Task: estimate the r2SCAN+rVV10 result for CsScCl3 (P63/mmc).
Answer: E_f -2.37 eV per atom

Task: estimate the DFT (r2SCAN) result for Y2(SO4)3 (Pbcn, #60).
Answer: E_f -2.32 eV per atom
Experiment gives Y2(SO4)3 (phase not stated) a formation enthalpy of -3952 kJ/mol (298 K).

Q: What does DFT (r2SCAN) give for ordered K2Se0.5S0.5 (R-3m, #166)?
A: The E_f is -1.28 eV per atom.

Task: estimate the r2SCAN+rVV10 result for YHg3 (P63/mmc, #194).
Answer: E_f -0.46 eV per atom

Q: What does DFT (r2SCAN) give for ZrSe2 (P-3m1, #164) (non-spin-polarized)?
A: The E_f is -1.47 eV per atom.

Q: What does DFT (r2SCAN) give for ZnTe (R3m, #160)?
A: The E_f is -0.56 eV per atom.
Experimentally, ZnTe (zincblende, F-43m) has a formation enthalpy of -120.5 kJ/mol (298 K).

Task: estimate the DFT-PBEsol result for Zr2Cd (I4/mmm, #139).
Answer: E_f -0.15 eV per atom

Task: estimate the DFT-PBE result for BaRhBi3 (I4mm, #107).
Answer: E_f -0.44 eV per atom

Q: What does r2SCAN+rVV10 give for ZrRu2Zn (Fm-3m)?
A: The E_f is -0.31 eV per atom.

Q: What does r2SCAN+rVV10 give for HgTl3Bi (Imm2)?
A: The E_f is -0.02 eV per atom.

Task: estimate the r2SCAN+rVV10 result for AgScF6 (P21/c, #14).
Answer: E_f -2.71 eV per atom

Q: What does r2SCANh give for PdGaO2 (R-3m, #166)?
A: The E_f is -1.46 eV per atom.